Simulation summary

formula & symmetry & system & method & isomer shift against InSb (Sb) [mm/s] & quadrupole coupling (Sb) [mm/s] & field gradient Vzz (Sb) [×10²¹ V/m²] & field gradient's asymmetry (Sb) \\
\hline
ZnNi$_{2}$SbO$_{6}$ & R3 & 121Sb Mössbauer spectrum & DFT-r2SCAN & 7.10 & -2.26 & 5.16 & 0.38 \\